Task: estimate the DFT (r2SCAN) result for V_O near the Al2O3/GaAs(001) interface (As-terminated GaAs) (a-Al2O3 region, 2.2 Å from interface 1 (top face of As-terminated GaAs(001) facing Al2O3), 4-fold coordinated to Al) (remark: one site in one model; shallow levels aren't counted; a nearby site is lower; a lower state of another sort isn't counted; includes a wider rearrangement of the stack; a lower structure may be missing).
Answer: equilibrium trap charge state with the Fermi level at E_v of GaAs 2 e and stable charge state at the CBM of GaAs 0.00 e